Relaxed structures from a DFT study of these cases:
- the reaction MgCl2* + THF(g) → MgCl2(THF)* at a top Mg atom (originally bonded to 5 O) on bare MgO(100)
- the reaction MgCl2(THF)* + 2 H* (on O) → Mg vacancy holding 2 H + MgCl2(THF)(g) at a top Mg atom (originally bonded to 5 O) on bare MgO(100)
- the reaction Mg* + 2 HCl(g) + THF(g) → Mg vacancy holding 2 H + MgCl2(THF)(g) at a top Mg atom (originally bonded to 5 O) on bare MgO(100)
- the etch reaction MgO(s) + 2 HCl(g) + THF(g) → MgCl2(THF)(g) + H2O(g) of bulk MgO (Fm-3m)
- a top Mg atom (originally bonded to 5 O) carrying 2 Cl (the surface has 2 H on its O atoms) on bare MgO(100)
- a top Mg atom (originally bonded to 5 O) carrying 2 Cl and 1 THF (the surface has 2 H on its O atoms) on bare MgO(100)

They can include metastable forms and reference structures, such as a clean host or a free molecule. Learned potentials proposed many of the starting structures, and made any amorphous part.

A slab (C4Cl2H10Mg48O49), relaxed in r2SCAN+rVV10 with the first 32 atoms held:
113
Lattice="11.8655 0 0 0 11.8655 0 0 0 25" pbc="T T F"
O 1.464 1.476 6
O 4.431 1.476 6
O 7.397 1.476 6
O 10.364 1.476 6
Mg 2.948 2.96 6.04
Mg 5.915 2.96 6.04
Mg 8.881 2.96 6.04
Mg 11.847 2.96 6.04
O 1.464 4.442 6
O 4.431 4.442 6
O 7.397 4.442 6
O 10.364 4.442 6
Mg 2.948 5.926 6.04
Mg 5.915 5.926 6.04
Mg 8.881 5.926 6.04
Mg 11.847 5.926 6.04
O 1.464 7.408 6
O 4.431 7.408 6
O 7.397 7.408 6
O 10.364 7.408 6
Mg 2.948 8.892 6.04
Mg 5.915 8.892 6.04
Mg 8.881 8.892 6.04
Mg 11.847 8.892 6.04
O 1.464 10.375 6
O 4.431 10.375 6
O 7.397 10.375 6
O 10.364 10.375 6
Mg 2.948 11.859 6.04
Mg 5.915 11.859 6.04
Mg 8.881 11.859 6.04
Mg 11.847 11.859 6.04
O 8.877 0.003 8.134
Mg 1.47 1.468 8.098
Mg 7.351 1.51 8.123
Mg 10.371 1.464 8.1
O 2.929 2.959 8.124
O 5.934 2.959 8.052
O 8.878 2.96 8.141
O 11.839 2.959 8.104
Mg 1.471 4.45 8.098
Mg 7.352 4.408 8.121
Mg 10.371 4.455 8.1
O 2.946 5.928 8.12
O 8.878 5.917 8.133
O 11.844 5.935 8.107
Mg 1.471 7.412 8.11
Mg 4.43 7.4 8.124
Mg 7.388 7.398 8.134
Mg 10.37 7.419 8.104
O 2.946 8.891 8.118
O 5.914 8.892 8.127
O 8.882 8.892 8.123
O 11.85 8.892 8.113
Mg 1.471 10.371 8.11
Mg 4.43 10.384 8.125
Mg 7.387 10.387 8.135
Mg 10.37 10.366 8.105
O 11.844 11.849 8.107
O 2.946 11.855 8.12
O 5.922 0.007 8.178
Mg 4.467 1.524 8.179
Mg 4.468 4.394 8.179
O 5.923 5.912 8.175
O 1.427 1.464 10.214
O 10.403 1.465 10.226
Mg 2.822 2.958 10.19
Mg 9.029 2.961 10.159
Mg 11.857 2.958 10.167
O 1.428 4.453 10.211
O 10.403 4.455 10.227
Mg 2.924 5.931 10.185
Mg 11.864 5.931 10.18
Mg 8.961 6.006 10.189
O 1.461 7.41 10.237
O 4.413 7.422 10.244
O 7.404 7.405 10.248
O 10.384 7.426 10.233
Mg 2.946 8.891 10.201
Mg 5.914 8.892 10.21
Mg 8.874 8.892 10.204
Mg 11.858 8.892 10.195
O 1.46 10.372 10.236
O 4.41 10.359 10.243
O 7.404 10.379 10.246
O 10.384 10.359 10.233
Mg 8.96 11.78 10.189
Mg 2.921 11.851 10.185
Mg 11.863 11.853 10.182
O 4.347 1.466 10.263
O 7.607 1.451 10.304
O 4.356 4.453 10.266
O 7.603 4.48 10.298
Mg 5.836 5.965 10.303
Mg 5.83 11.813 10.315
H 7.282 1.489 11.23
H 7.279 4.415 11.223
Mg 5.149 2.952 11.37
O 3.215 2.981 12.417
Cl 6.106 1.071 12.777
Cl 6.136 4.747 12.809
H 3.429 4.981 12.832
H 3.354 0.983 12.873
H 1.752 4.354 12.91
H 1.728 1.71 13.096
C 2.805 1.851 13.235
C 2.797 4.16 13.168
C 3.178 2.268 14.645
C 2.99 3.8 14.641
H 4.221 2.012 14.829
H 3.871 4.296 15.047
H 2.124 4.111 15.225
H 2.56 1.766 15.389

A slab (C4Cl2H10Mg48O49), relaxed in r2SCAN+rVV10 with the first 32 atoms held:
113
Lattice="11.8655 0 0 0 11.8655 0 0 0 25" pbc="T T F"
O 1.464 1.476 6
O 4.431 1.476 6
O 7.397 1.476 6
O 10.364 1.476 6
Mg 2.948 2.96 6.04
Mg 5.915 2.96 6.04
Mg 8.881 2.96 6.04
Mg 11.847 2.96 6.04
O 1.464 4.442 6
O 4.431 4.442 6
O 7.397 4.442 6
O 10.364 4.442 6
Mg 2.948 5.926 6.04
Mg 5.915 5.926 6.04
Mg 8.881 5.926 6.04
Mg 11.847 5.926 6.04
O 1.464 7.408 6
O 4.431 7.408 6
O 7.397 7.408 6
O 10.364 7.408 6
Mg 2.948 8.892 6.04
Mg 5.915 8.892 6.04
Mg 8.881 8.892 6.04
Mg 11.847 8.892 6.04
O 1.464 10.375 6
O 4.431 10.375 6
O 7.397 10.375 6
O 10.364 10.375 6
Mg 2.948 11.859 6.04
Mg 5.915 11.859 6.04
Mg 8.881 11.859 6.04
Mg 11.847 11.859 6.04
O 5.927 2.959 8.049
O 8.879 -0.001 8.131
Mg 1.464 1.462 8.088
Mg 7.352 1.513 8.126
Mg 10.37 1.463 8.097
O 2.932 2.959 8.102
O 8.884 2.958 8.132
O 11.842 2.959 8.1
Mg 7.351 4.407 8.128
Mg 1.464 4.458 8.09
Mg 10.37 4.455 8.097
O 2.948 5.923 8.13
O 8.879 5.919 8.13
O 11.846 5.935 8.107
Mg 1.473 7.411 8.116
Mg 4.429 7.397 8.132
Mg 7.387 7.396 8.138
Mg 10.369 7.418 8.105
O 2.946 8.893 8.121
O 5.913 8.893 8.128
O 8.882 8.892 8.123
O 11.851 8.891 8.114
Mg 1.472 10.37 8.112
Mg 4.432 10.385 8.129
Mg 7.387 10.387 8.139
Mg 10.368 10.363 8.104
O 11.845 11.847 8.105
O 2.951 11.861 8.127
O 5.915 0.013 8.189
Mg 4.473 1.524 8.182
Mg 4.474 4.399 8.181
O 5.916 5.908 8.187
Mg 2.829 2.971 10.096
Mg 9.032 2.957 10.148
O 1.428 1.471 10.195
O 10.407 1.463 10.224
Mg 11.855 2.963 10.165
O 1.429 4.443 10.209
O 10.407 4.453 10.221
Mg 2.919 5.926 10.217
Mg 11.863 5.929 10.185
Mg 8.959 6.003 10.189
O 1.459 7.41 10.24
O 4.411 7.422 10.246
O 7.405 7.406 10.244
O 10.384 7.424 10.232
Mg 2.947 8.89 10.207
Mg 5.915 8.892 10.213
Mg 8.873 8.89 10.203
Mg 11.857 8.889 10.197
O 1.46 10.375 10.24
O 4.413 10.367 10.25
O 7.404 10.378 10.25
O 10.384 10.357 10.232
Mg 8.958 11.778 10.19
Mg 2.922 11.85 10.197
Mg 11.859 11.851 10.176
O 7.609 1.439 10.267
O 4.31 1.497 10.336
O 4.318 4.422 10.309
O 7.62 4.466 10.267
Mg 5.833 5.968 10.331
Mg 5.839 11.825 10.328
H 7.266 1.542 11.179
H 7.263 4.396 11.177
Mg 5.039 2.975 11.554
H 2.085 1.829 12.246
Cl 6.169 4.923 12.74
Cl 6.213 1.115 12.795
O 3.578 2.957 13.133
C 2.379 2.164 13.242
H 3.327 0.287 13.665
H 1.585 2.8 13.656
C 2.759 1.052 14.2
C 4.052 3.085 14.506
H 5.121 3.266 14.465
H 1.889 0.585 14.662
H 3.553 3.954 14.943
C 3.667 1.777 15.211
H 4.548 1.183 15.442
H 3.138 1.987 16.141
